Calculated properties

Task: estimate the r2SCAN meta-GGA result for the (001) surface of RhSn7W8O32 (C2).
Answer: surface energy 0.47 J/m²

Task: estimate the r2SCAN meta-GGA result for the (001) surface of NbPtSi (Pnma).
Answer: surface energy 2.32 J/m²

Q: What does r2SCAN+rVV10 give for monoclinic NbSe3(100) (P21/m)?
A: The surface energy is 0.18 J/m².

Q: What does DFT (PBEsol) give for the (112) surface plane of rhodarsenide (Rh2As)?
A: The surface energy is 1.62 J/m².

Q: What does r2SCAN+rVV10 give for the (10-1) surface of Ca2MgTeO6 (P21/c)?
A: The surface energy is 1.70 J/m².

Q: What does r2SCAN meta-GGA give for hexagonal InAlO3(10-12) (P63/mmc)?
A: The surface energy is 1.46 J/m².

Q: What does r2SCAN meta-GGA give for tetragonal CaLa2S2F4(114) (I4/mmm)?
A: The surface energy is 0.72 J/m².

Q: What does r2SCAN meta-GGA give for the (123) surface of Au2GaBO4 (I-4) (remark: perhaps lowered by a distortion)?
A: The surface energy is 0.21 J/m².

Task: estimate the r2SCAN meta-GGA result for cubic WIr31(110) (Pm-3m).
Answer: surface energy 3.00 J/m²

Task: estimate the r2SCAN+rVV10 result for rhombohedral Y2Rh3Al(20-25) (R-3m).
Answer: surface energy 1.92 J/m²

Task: estimate the r2SCAN meta-GGA result for the (111) surface of Sc3Ir4Al (Pmmm).
Answer: surface energy 2.20 J/m²

Q: What does r2SCAN meta-GGA give for rhombohedral La2ZnNiO6(11-20) (R-3) (no spin)?
A: The surface energy is 1.29 J/m².

Task: estimate the r2SCAN+rVV10 result for orthorhombic ZnGaPbSb3(011) (Imm2).
Answer: surface energy 0.56 J/m²

Task: estimate the r2SCAN+rVV10 result for monoclinic AgCd8Sb15(001) (C2).
Answer: surface energy 0.56 J/m²

Task: estimate the r2SCAN+rVV10 result for cubic Zr6Pd7Al16(110) (Fm-3m).
Answer: surface energy 1.95 J/m²

Task: estimate the r2SCAN+rVV10 result for orthorhombic Ag8MnSn3Te4S8(010) (Fmm2).
Answer: surface energy 0.41 J/m²

Q: What does r2SCAN meta-GGA give for orthorhombic Y12Cu5Sb(011) (Immm) (remark: perhaps lowered by a distortion)?
A: The surface energy is 1.05 J/m².

Q: What does r2SCAN+rVV10 give for orthorhombic Nb14S5(001) (Pnma)?
A: The surface energy is 2.13 J/m².

Task: estimate the r2SCAN meta-GGA result for η-W3Mn3C(111).
Answer: surface energy 2.54 J/m²

Task: estimate the r2SCAN meta-GGA result for monoclinic MgB2O4(010) (P21/c).
Answer: surface energy 1.18 J/m²

Task: estimate the r2SCAN+rVV10 result for CuInSnS4 thiospinel(103) (Imma).
Answer: surface energy 0.69 J/m²

Task: estimate the r2SCAN meta-GGA result for tetragonal InAsS4(121) (I-4).
Answer: surface energy 0.27 J/m²

Task: estimate the r2SCAN meta-GGA result for the (110) surface of Nb3Ga (P42/n).
Answer: surface energy 1.91 J/m²

Q: What does r2SCAN meta-GGA give for the (10-11) surface of Sr17Cu18HgP18 (P-3m1)?
A: The surface energy is 0.95 J/m².

Q: What does r2SCAN meta-GGA give for the (20-21) surface of SmIr3B2 (P6/mmm)?
A: The surface energy is 1.96 J/m².

Task: estimate the r2SCAN+rVV10 result for the (310) surface of Mg2Sn2AsP3 (C2) (remark: may be polar).
Answer: surface energy 0.96 J/m²

Task: estimate the r2SCAN meta-GGA result for the (101) surface of KCd2Ge2 (I4/mmm) (another cut).
Answer: surface energy 0.57 J/m²

Task: estimate the r2SCAN+rVV10 result for monoclinic In2ZrSe3(001) (P21/m).
Answer: surface energy 0.27 J/m²

Q: What does r2SCAN+rVV10 give for monoclinic Ga2S3(110) (remark: may be polar)?
A: The surface energy is 0.68 J/m².

Q: What does r2SCAN meta-GGA give for monoclinic La3YSc4O12(100) (Pm)?
A: The surface energy is 1.38 J/m².

Q: What does RPBE give for the (311) surface of SnGe (F-43m)?
A: The surface energy is 0.69 J/m².

Q: What does r2SCAN meta-GGA give for the (110) surface of luzonite Ga3AlAs4 (P-43m)?
A: The surface energy is 0.75 J/m².